amorphous InGaZnO4, O atom (bonded to 1 In and 2 Ga; 2.83 Å from the defect) at an O vacancy holding two H (charge 0; as two H on metals; the missing O was bonded to 2 In and 1 Ga; nearest metals In at 2.0 Å, Ga at 2.0 Å, In at 2.9 Å, Ga at 3.6 Å and Ga at 3.9 Å) / DFT (r2SCAN) (remark: not checked against measurements; a learned potential made the glass; includes a lasting rearrangement of the glass; with the core hole its sign may differ) / initial-state chemical shift of the O 1s binding energy from its mean in the defect-free film: 0.14 eV / defect-induced initial-state shift in the O 1s binding energy of the same atom: 0.13 eV